First-principles data

When O_i near the a-ZrO2/a-Al2O3 interface (charge-dependent bonding (0: 2 Al + 1 O, -2: 4 Al), 5.5 Å within a-Al2O3 from interface 1) is calculated with HSE06 (remark: one site in one model; includes a wider rearrangement of the stack; not converged with the cell's size; this method missed its lab check), the effective electron correlation energy, U_eff, of the defect in charge state -1 is -0.01 eV. We ran r2SCAN on interstitial C near the interface of Al2O3 on 4H-SiC(0001) (4.4 Å into the 4H-SiC from interface 1, the Si face, (0001), of 4H-SiC against Al2O3, bonded to 1 C + 2 Si at charge +2, bonded to 1 C + 3 Si at charge -2) (remark: one site in one model; the same calculation in HSE06 missed its lab check) and found that its effective electron correlation energy, U_eff, of the defect in charge state +1 is 0.60 eV, its effective electron correlation energy, U_eff, of the defect in charge state 0 is 0.78 eV and its effective electron correlation energy, U_eff, of the defect in charge state -1 is 0.40 eV. We ran TASK on interstitial O near the orthorhombic Hf0.5Zr0.5O2(100)/amorphous SiO2 interface (3.0 Å into the orthorhombic Hf0.5Zr0.5O2 from interface 2, bonded to 1 Hf + 2 Zr at charge +1, bonded to 1 Hf + 2 Zr at charge -2) (remark: one site in one model; includes a wider rearrangement of the stack; the defect moves or rebonds away from this site; its depth differs with its charge; the same calculation in HSE06 missed its lab check) and found that its effective electron correlation energy, U_eff, of the defect in charge state 0 is 0.93 eV. When an O interstitial near where SiO2 meets the (1-100) face of GaN (5.4 Å into the GaN from interface 1, bonded to 4 Ga at charge +2, bonded to 1 Ga + 1 N at charge 0) is calculated with HSE06 (remark: one site in one model; includes a wider rearrangement of the stack; the defect moves or rebonds away from this site; this method missed its lab check), the effective electron correlation energy, U_eff, of the defect in charge state +1 is 0.20 eV. We ran HISS on V_O defect in the interface region of HfO2 on GaAs(110) (2.0 Å from the upper (110) face of GaAs, interface 1, into amorphous HfO2, 3 Hf bonded) (remark: one site in one model; a lower structure may be missing; the same calculation in HSE06 missed its lab check) and found that its effective electron correlation energy, U_eff, of the defect in charge state +1 is 0.31 eV. When oxygen vacancy near the GeO2/Ge(111) interface (at a depth of 0.6 Å in amorphous GeO2 from interface 1, 2-fold coordinated by Ge) is calculated with HSE06 (remark: one site in one model; this method missed its lab check), the effective electron correlation energy, U_eff, of the defect in charge state 0 is 2.34 eV and the effective electron correlation energy, U_eff, of the defect in charge state -1 is 0.05 eV. When a Si vacancy near the interface of nitrided SiO2 on the polar faces of 4H-SiC (3.2 Å into the 4H-SiC from interface 1, the Si face, (0001), of 4H-SiC against nitrided SiO2, at a site bonded to 4 C) is calculated with HISS (remark: one site in one model; the defect moves or rebonds away from this site; a broken-symmetry spin state; the same calculation in HSE06 missed its lab check), the effective electron correlation energy, U_eff, of the defect in charge state -1 is 0.38 eV. When an O vacancy defect near the interface of an amorphous SiO2 film with a β-Ga2O3(-201) substrate (1.7 Å from interface 2 on the β-Ga2O3 side, 3-fold Ga-coordinated site) is calculated with r2SCAN (remark: one site in one model; a nearby site is lower; a lower state of another sort isn't counted; includes a wider rearrangement of the stack; not converged with the cell's size; the same calculation in HSE06 missed its lab check), the effective electron correlation energy, U_eff, of the defect in charge state +1 is -0.08 eV. We ran HISS on N_O in amorphous Ga-Zn oxide (Ga:Zn = 2:1) (on a threefold-coordinated O site with Ga (1.82, 1.95 Å) and Zn (1.98 Å) neighbors in the pristine host) (remark: a learned potential made the glass; not checked against measurements, and a related check on crystals missed; a single hole may be bound too weakly; one site in one model) and found that its effective two-electron correlation energy (U_eff) is 0.46 eV. We ran r2SCAN on a regular Si atom (as a self-trapping site) near the interface of amorphous HfO2 on amorphous SiO2 (at a depth of 2.9 Å in amorphous SiO2 from interface 1, 4-fold coordinated by O) (remark: one site in one model; a nearby site is lower; not converged with the cell's size; the same calculation in HSE06 missed its lab check) and found that its effective electron correlation energy, U_eff, of the defect in charge state -1 is -0.35 eV. When an O vacancy near the interface of a Hf0.5Zr0.5O2 and SiO2 bilayer on Si(001), Hf0.5Zr0.5O2 outermost (2.7 Å into the amorphous Hf0.5Zr0.5O2 from interface 2, the first interface of SiO2 with Hf0.5Zr0.5O2, at a site bonded to 1 Hf + 2 Zr) is calculated with HSE06 (remark: one site in one model; includes a wider rearrangement of the stack; not converged with the cell's size; a lower structure may be missing; this method missed its lab check), the effective electron correlation energy, U_eff, of the defect in charge state +1 is -0.25 eV. We ran TASK on interstitial O near the interface of amorphous SiO2 on amorphous InGaZnO4 (model 2) (0.4 Å deep in the amorphous SiO2 measured from interface #2, number of bonds: 2 to O for charge +2 e, 1 to Si and 2 to Zn for charge -2 e) (remark: one site in one model; includes a wider rearrangement of the stack; the same calculation in HSE06 missed its lab check) and found that its effective electron correlation energy, U_eff, of the defect in charge state 0 is -0.22 eV. When substitutional Sn_Si near the interface of Si4O5N2 with an Si(001) substrate (1.2 Å from interface 2 in a-Si4O5N2, coordinated by 1 N and 3 O) is calculated with HSE06 (remark: one site in one model; includes a wider rearrangement of the stack; this method missed its lab check), the effective electron correlation energy, U_eff, of the defect in charge state -1 is -2.35 eV. We ran HISS on interstitial H near the interface of nitrided SiO2 on Si0.75Ge0.25(110) strained to Si (5.1 Å from interface 2 in a-SiO2, bonded to 1 O for q = +1 and to 1 Si for q = -1) (remark: one site in one model; its depth differs with its charge; the same calculation in HSE06 missed its lab check) and found that its effective electron correlation energy, U_eff, of the defect in charge state 0 is -1.78 eV. We ran HISS on interstitial O near the interface of amorphous HfO2 on amorphous InGa3Zn2O8 (5.9 Å into the amorphous InGa3Zn2O8 from interface 1, bonded to 1 Ga + 1 O + 1 Zn at charge 0, bonded to 3 Ga at charge -2) (remark: one site in one model; includes a wider rearrangement of the stack; the defect moves or rebonds away from this site; not converged with the cell's size; its depth differs with its charge; the same calculation in HSE06 missed its lab check) and found that its effective electron correlation energy, U_eff, of the defect in charge state -1 is -1.41 eV. When an As vacancy in the interfacial region between Al2O3 and the Ga-terminated GaAs(001) substrate (4.7 Å from interface 1 toward the GaAs bulk, top cation-terminated (001) GaAs/Al2O3 boundary, bonds to 4 Ga) is calculated with TASK (remark: one site in one model; a nearby site is lower; a lower state of another sort isn't counted; the same calculation in HSE06 missed its lab check), the effective electron correlation energy, U_eff, of the defect in charge state +2 is -0.44 eV. We ran HISS on N-on-O substitution near the SiO2/polar Al0.25Ga0.75N interfaces (5.5 Å into amorphous SiO2 from interface 2 (N face, (000-1), of Al0.25Ga0.75N), site bonded to 2 Si) (remark: one site in one model; its depth differs with its charge; the same calculation in HSE06 missed its lab check) and found that its effective electron correlation energy, U_eff, of the defect in charge state 0 is 0.59 eV. We ran r2SCAN on a Ga vacancy near the interface between HfO2 and GaN(0001) (GaN (000-1) N-face against HfO2, interface 2, 4.2 Å into GaN, site bonded to 4 N) (remark: one site in one model; the defect moves or rebonds away from this site; includes a wider rearrangement of the stack; the same calculation in HSE06 missed its lab check) and found that its effective electron correlation energy, U_eff, of the defect in charge state +2 is -0.57 eV. When interstitial O near the interface of amorphous HfO2 on amorphous InGaZnO4 (1.1 Å into the amorphous HfO2 from interface 2, bonded to 1 Hf + 1 O + 1 Zn at charge +2, bonded to 3 Hf at charge -2) is calculated with HISS (remark: one site in one model; the same calculation in HSE06 missed its lab check), the effective electron correlation energy, U_eff, of the defect in charge state -1 is -1.10 eV. When B on the Si site near the interface of SiO2 on Si3N4 (0.8 Å from interface 2 in a-SiO2, coordinated by 1 N and 3 O) is calculated with HISS (remark: one site in one model; the same calculation in HSE06 missed its lab check), the effective electron correlation energy, U_eff, of the defect in charge state 0 is 1.03 eV. We ran r2SCAN on interstitial H near the interface of amorphous Al2O3 on ZnO(11-20) (1.8 Å from interface 1 in a-Al2O3, bonded to 1 O for q = +1 and to 1 Al for q = -1) (remark: one site in one model; not converged with the cell's size; the same calculation in HSE06 missed its lab check) and found that its effective electron correlation energy, U_eff, of the defect in charge state 0 is -3.59 eV. We ran HSE06 on O_i near the a-HfO2/a-In3GaZn2O8 interface (5.4 Å deep in the amorphous In3GaZn2O8 measured from interface #2, number of bonds: 2 to O for charge +2 e, 2 to In and 1 to Zn for charge -2 e) (remark: one site in one model; its depth differs with its charge; this method missed its lab check) and found that its effective electron correlation energy, U_eff, of the defect in charge state +1 is -0.35 eV. When an As-vacancy defect near the interface of pseudomorphically strained In0.5Al0.5As on In0.5Ga0.5As(001) (depth in In0.5Al0.5As = 5.1 Å relative to interface 1, first-shell neighbours 2×Al, 2×In) is calculated with TASK (remark: one site in one model; the defect moves or rebonds away from this site; includes a wider rearrangement of the stack; not converged with the cell's size; the same calculation in HSE06 missed its lab check), the effective electron correlation energy, U_eff, of the defect in charge state -2 is -0.31 eV. We ran HSE06 (relaxed in HSE06) on O_i defect in amorphous In-Ga-Zn oxide, cation ratio In:Ga:Zn = 2:1:3 (at a site where it rests at charge 0 as a peroxide ion, with O bonded to Zn at 2.01 Å, Ga at 2.13 Å, Zn at 2.39 Å, and O bonded to Zn at 1.98 Å, Zn at 2.09 Å, In at 2.50 Å) (remark: a learned potential made the glass; not checked against measurements, and a related check on crystals missed; one site in one model; includes a lasting rearrangement of the glass) and found that its effective two-electron correlation energy (U_eff) is -0.63 eV.